tetragonal Al6BaRh in P4/mmm, No. 123, Tl substitutional on Al (Tl(Al)) (next to 5 Al), site fraction 1/24 by r2SCAN meta-GGA → ΔE_sub 0.13 eV